r2SCAN on r2SCAN+rVV10 geometries gives reacted ClF3 (split into ClF (with no bond to the surface), CH3F (with CH3 from the slab, with no bond to the surface) and F (on Si)) on amorphous SiO2 with 4.1 Si-CH3 groups/nm² (surface coverage 0.69 nm⁻²) (remark: one small patch, and a learned potential made the glass; other products may be lower) a shift of the vacuum level by the adsorbate (relative to the adsorbate-free surface) of 0.40 eV.
r2SCAN on r2SCAN+rVV10 geometries predicts that intact adsorbed Ti(OiPr)4 on hydroxylated α-Al2O3(0001) (15.3 bridging OH/nm²) (surface coverage 0.73 nm⁻²) has a shift of the vacuum level by the adsorbate (relative to the adsorbate-free surface) of -0.35 eV.